Crystal  System  Theory  Remark  Result
Au atom dissolved interstitially in amorphous HfO$_2$  charge +3, mean over cells' lowest sites  r2SCAN  this method missed its lab check; a learned potential made the glass  shortest Au–X distance (X = any atom) 1.94 Å
bond-breaking step that turns adsorbed CH$_4$ into adsorbed CH$_3$ plus hydrogen adatom on Si/Ti-terminated Ti$_5$Si$_3$(0001)  -  harmonic transition-state theory on r2SCAN+rVV10//rev-vdW-DF2  the same calculation in rev-vdW-DF2 missed its lab check on barriers; run without spin, with rev-vdW-DF2's change with spin added; the program warned about an electronic state  log10(k$_f$/s⁻¹) at 200 °C 7.9; log10(k$_f$/s⁻¹) at 300 °C 8.5; log10(k$_f$/s⁻¹) at 400 °C 8.9; common logarithm of the rate constant of the back reaction in s⁻¹ per site, at 300 °C and unit coverages -7.6; log₁₀ of the surface reaction probability per collision from the gas phase at 300 °C -3.2